{"formula": "cubic ordered Mg0.5Cd0.5Pd", "sg": "No. 225", "xc": "DFT (LDA)", "ΔH_f [eV atom⁻¹]": -0.59}
{"formula": "cubic TaPtGa", "sg": "No. 216", "case": "ε = +2% along [110], all other strain components zero", "xc": "DD-RSH-CAM", "calculated minimum direct band gap [eV]": 1.063}
{"formula": "rhombohedral ordered Cu3Se0.5S1.5", "sg": "No. 146", "xc": "DFT-r2SCAN", "mean atomic volume [Å³/atom]": 15.5}
{"formula": "monoclinic SiSSe", "sg": "No. 12", "case": "P = 4 GPa", "xc": "HSE06+D3", "lattice constant a [Å]": 10.60, "lattice parameter b [Å]": 5.561, "mass per unit volume [g/cm^3]": 3.433, "average nearest-neighbor distance ⟨d_NN⟩ [Å]": 2.161, "smallest first-neighbour distance of silicon [Å]": 2.115, "maximum distance from Si to its first-shell neighbors [Å]": 2.252, "experiment": "SiSSe (phase not stated) at ambient pressure: density 2.67 g/cm³ (orthorhombic, shock-synthesised, X-ray density)"}
{"formula": "orthorhombic ordered W0.5Mo0.5Pt", "sg": "No. 65", "xc": "OFR2", "ΔH_f [eV atom⁻¹]": -0.23}
{"formula": "tetragonal YPd4CuGa2", "sg": "No. 123", "xc": "PET-OMAD-S (machine-learned potential)", "arithmetic mean of the Voigt and Reuss shear moduli [GPa]": 20.07, "Young's modulus (Voigt–Reuss–Hill average) [GPa]": 57.40, "c11 [GPa]": 183.5, "c12 [GPa]": 94.90, "c13 [GPa]": 128.8, "c33 [GPa]": 155.2}
{"formula": "tetragonal EuVNiAs2", "sg": "No. 119", "xc": "MACE-MPA-0 (machine-learned potential)", "remark": "doubtful: it relaxed to a cell whose proportions differ from the given one's by over 8%", "minimum optical phonon frequency ω_min at the Γ point (imaginary modes negative) [1/cm]": 68.99}
{"formula": "hexagonal Sn2S", "sg": "No. 194", "xc": "mBEEF", "mean atomic volume [Å³/atom]": 23.9}
{"formula": "Ca4SeTe3", "sg": "R3m", "xc": "DFT-HSE06", "CBM effective mass [m₀]": 0.31}
{"formula": "monoclinic RhScBr6", "sg": "No. 5", "xc": "DFT-r2SCAN", "calculated electronic band gap [eV]": 1.90}
{"formula": "FeNi2Cu", "sg": "P4/mmm", "xc": "DFT-PBEsol", "net magnetization [μB per atom]": 0.85}
{"formula": "hexagonal Mn5Ni", "sg": "No. 189", "xc": "DFT (LDA)", "remark": "doubtful: it includes the strain energy of another functional's geometry", "ΔH_f [eV atom⁻¹]": -0.05}
{"formula": "RbK2InCl4", "sg": "P2/m", "case": "+1.5% biaxial strain in the (001) plane", "xc": "mBJ", "calculated electronic band gap [eV]": 4.48}
{"formula": "monoclinic PdPt3S4", "sg": "No. 12", "xc": "DFT-PBEsol", "ΔH_f [eV atom⁻¹]": -0.18}
{"formula": "orthorhombic TiW2Pt", "sg": "No. 40", "xc": "DFT-PBEsol", "remark": "without LO-TO splitting", "top zone-centre optical mode [1/cm]": 349}
{"formula": "orthorhombic HfPtSi", "sg": "No. 62", "xc": "DFT-PBEsol", "arithmetic mean of the Voigt and Reuss shear moduli [GPa]": 111.5, "Young's modulus (Voigt–Reuss–Hill average) [GPa]": 284.0, "Voigt-Reuss-Hill Poisson ratio ν_VRH": 0.274, "longitudinal acoustic velocity (polycrystalline average) [km s⁻¹]": 5.038, "transverse sound velocity v_t of the polycrystalline aggregate [km s⁻¹]": 2.810, "Debye temperature Θ_D from the average sound velocity [K]": 371.6}